Simulation summary

DFT-LDA run on Ga3AlP3Sb (space group No. 160) finished: formation energy = -0.3 eV per atom